DFT results

decomposition of Ti(CH3)Cl3* into Ti(CH2)Cl3* and H* over Si-terminated C54 TiSi2(111) with CH3 preadsorbed at 8.8 × 10¹⁴ cm⁻², supercell area of 1.36 nm² by rev-vdW-DF2 (remark: the surface itself rearranges; the layer rearranges into a higher form than its reference, and a lower one may exist; may include a further rebuilding of the surface) => carbon-hydrogen distance in the activated complex (bond being broken) 1.44 angstrom, ν_imag of the transition state (magnitude, slab frozen) 993 cm^-1, net adsorbate charge at the transition state from Bader analysis -1.13 e, ΔZPE‡ (forward) -0.06 eV
HCN* → CN* + H* on Al/Cu-terminated θ-CuAl2(101) by rev-vdW-DF2 (remark: a much lower path may exist) => carbon-hydrogen distance in the activated complex (bond being broken) 1.49 angstrom, ν_imag of the transition state (magnitude, slab frozen) 941 cm^-1, net adsorbate charge at the transition state from Bader analysis -0.89 e, ΔZPE‡ (forward) -0.20 eV
reaction NiCp(NO)* → Ni(cyclo[CCHCHCHCH])(NO)* + H* on Ni-terminated δ-Ni2Si(100) (axes b < a < c) precovered with 5.7 CH3 per nm², supercell area of 1.05 nm² by rev-vdW-DF2 (remark: the layer rearranges into a higher form than its reference, and a lower one may exist) => carbon-hydrogen distance in the activated complex (bond being broken) 1.90 angstrom, ν_imag of the transition state (magnitude, slab frozen) 725 cm^-1, net adsorbate charge at the transition state from Bader analysis -0.57 e, ΔZPE‡ (forward) -0.20 eV
the reaction (EtCp)* → cyclo[C(CHCH3)CHCHCHCH]* + H* on Co/Si-terminated CoSi2(110) by rev-vdW-DF2 => carbon-hydrogen distance in the activated complex (bond being broken) 1.54 angstrom, ν_imag of the transition state (magnitude, slab frozen) 728 cm^-1, net adsorbate charge at the transition state from Bader analysis -2.31 e, ΔZPE‡ (forward) -0.12 eV
CHCCHCCH(a) → CHCCHCC(a) + H(a) on the Ir(100) facet by rev-vdW-DF2 => carbon-hydrogen distance in the activated complex (bond being broken) 1.51 angstrom, ν_imag of the transition state (magnitude, slab frozen) 863 cm^-1, net adsorbate charge at the transition state from Bader analysis -0.79 e, ΔZPE‡ (forward) -0.14 eV
CH3CH2I(a) → CH2CH2I(a) + H(a) on the Mo(110) surface with a preadsorbed chlorine density of 8.9 atoms/nm², supercell area of 1.12 nm² by rev-vdW-DF2 (remark: the barrier may be too high, as the path starts above the reactants' lowest state; the layer rearranges into a higher form than its reference, and a lower one may exist) => carbon-hydrogen distance in the activated complex (bond being broken) 1.54 angstrom, ν_imag of the transition state (magnitude, slab frozen) 904 cm^-1, net adsorbate charge at the transition state from Bader analysis -0.37 e, ΔZPE‡ (forward) -0.14 eV
elementary step CHCHCCH* + O* → CHCCHC* + OH* on Rh(100) by rev-vdW-DF2 => carbon-hydrogen distance in the activated complex (bond being broken) 1.40 angstrom, H-O bond length in the transition state (forming bond) 1.32 angstrom, ν_imag of the transition state (magnitude, slab frozen) 1714 cm^-1, net adsorbate charge at the transition state from Bader analysis -1.15 e, ΔZPE‡ (forward) -0.14 eV
reaction Ru(C6H6)(chd)* → Ru(cyclo[CH2CHCHCHCHCH])(C6H6)* + H* on Al-terminated RuAl(100) precovered with 1.2 chd per nm², 1.61 nm² cell, chd: 1,3-cyclohexadiene by rev-vdW-DF2 => carbon-hydrogen distance in the activated complex (bond being broken) 1.67 angstrom, ν_imag of the transition state (magnitude, slab frozen) 599 cm^-1, net adsorbate charge at the transition state from Bader analysis -1.00 e, ΔZPE‡ (forward) -0.23 eV
reaction Ru(C2H5)Cp(CO)2* + O* → Ru(C2H4)Cp(CO)2* + OH* on Ru(0001) precovered with 7.5 O per nm², supercell area of 1.59 nm² by rev-vdW-DF2 => carbon-hydrogen distance in the activated complex (bond being broken) 1.55 angstrom, H-O bond length in the transition state (forming bond) 1.12 angstrom, ν_imag of the transition state (magnitude, slab frozen) 834 cm^-1, ΔZPE‡ (forward) -0.26 eV
reaction Sc(Me-amd)Cp2* → Sc(CH3NC(CH3)NCH2)Cp2* + H* on Al/Sc-terminated Al3Sc(111) precovered with 2.5 CH3CH(CH2)CH3 per nm², 2.03 nm² cell, Me-amd: N,N'-dimethylacetamidinate by rev-vdW-DF2 => carbon-hydrogen distance in the activated complex (bond being broken) 1.89 angstrom, ν_imag of the transition state (magnitude, slab frozen) 605 cm^-1, net adsorbate charge at the transition state from Bader analysis -0.47 e, ΔZPE‡ (forward) -0.20 eV
reaction Ni(EtCp)2* → Ni(cyclo[C(CHCH3)CHCHCHCH])(EtCp)* + H* on Ni/Si-terminated NiSi(111) precovered with 3.9 I per nm², supercell area of 1.54 nm² by rev-vdW-DF2 (remark: the layer rearranges into a higher form than its reference, and a lower one may exist) => carbon-hydrogen distance in the activated complex (bond being broken) 1.69 angstrom, ν_imag of the transition state (magnitude, slab frozen) 582 cm^-1, net adsorbate charge at the transition state from Bader analysis -0.66 e, ΔZPE‡ (forward) -0.16 eV
the reaction CH3CH(CH3)CH3* → CH3C(CH3)CH3* + H* on Al-terminated NiAl(100) by rev-vdW-DF2 => carbon-hydrogen distance in the activated complex (bond being broken) 1.59 angstrom, ν_imag of the transition state (magnitude, slab frozen) 1173 cm^-1, net adsorbate charge at the transition state from Bader analysis -0.81 e, ΔZPE‡ (forward) -0.17 eV